hybrid DFT (HSE06) predicts that the (110) surface of Ti2MoCu [Fm-3m] (8.7 Å film) (remark: doubtful: it includes the strain energy of another functional's geometry) has a surface energy per unit area of 2.2 J/m².
DFT (PBEsol) gives Ga2In3Sn2 (100) [No. 12] (5.1 Å film) a surface energy per unit area of 0.5 J/m².